Calculated properties

According to mBEEF, the (100) surface of Rb2AgPS4 in P-1 (11.5 Å film) has an electron affinity of 1.54 eV.
According to HSE, Ba4GaFeSe2 in Pm has a largest spin moment on one atom of 3.113 μB.
At the r2SCAN+D3(BJ) level, Zr2TiSe6 in C2/m shows a volume of 24.4 Å³ per atom.
At the N12-SX level, the (11-20) surface of LaTlSSe in R3m (4.3 Å film) shows an ionization potential of 5.23 eV.
At the HSEsol level, the (110) surface of MnRhTe in F-43m (8.6 Å film) shows a density of states within about 0.2 eV of the Fermi level of 0.349 states/eV per atom, a spin polarisation near the Fermi level of 46.05 % and a largest spin moment on one atom of 4.364 μB.
According to PET-OMat-S+D3(BJ) (machine-learned potential), the point defect Sb_{Se} in Cu2CdSiS2Se2 in Fmm2 (1 in every 8 substituted) has a substitution energy of 1.77 eV.
At the HSE level, the point defect Zn_{In} in InVSe2 in P-6m2 (1 in every 9 substituted) shows a density of states within about 0.4 eV of the Fermi level of 0.420 states/eV per atom.
At the HSE level, a (100)-oriented surface of bismuth trifluoride in Pnma (t_film = 16.3 Å) shows an electron affinity of 2.53 eV.
At the r2SCAN+rVV10 level, Nb6PdGa in Pm-3 shows a density of states within about 0.4 eV of the Fermi level of 1.176 states/eV per atom.
According to PET-OMAD-S (machine-learned potential), Mg3Y3Pt2Al in P-62m has an elastic constant C44 of 42.79 GPa, a Poisson's ratio (Hill average) of 0.348, a longitudinal speed of sound in a polycrystal of 4.038 km/s, a transverse speed of sound in a polycrystal of 1.948 km/s and an elastic Debye temperature of 234.7 K.
According to WC, the (110) surface of VCrRuGa in F-43m (8.4 Å film) (remark: doubtful: it includes the strain energy of another functional's geometry) has a surface energy of 2.31 J/m².
According to HSEsol, In3Ga2PSb4 in R3m has a calculated band gap of 0.00 eV.
At the GGA-PBEsol level, the point defect Al_{Fe} in PdFeCl4 in I-4 (1 in every 4 substituted) shows a net spin moment of the cell of 11 μB and a largest spin moment on one atom of 3.391 μB.
According to r²SCAN, a neutral Nb vacancy (site 3 of 4) in TaNb7N5 in Amm2 (26-atom cell, from the pure elements) has a defect formation energy of 1.91 eV.
According to r²SCAN, Gd substituting for Sc in rock-salt ScS in Fm-3m (1 in 16) (remark: doubtful: it includes the strain energy of another functional's geometry) has a substitution energy of -0.03 eV.
At the DD-r2SCANH level, the point defect Mo_{Ti} in β-aluminum titanate (1 in every 6 substituted) (remark: doubtful) shows a calculated widest gap near the Fermi level of 3.671 eV.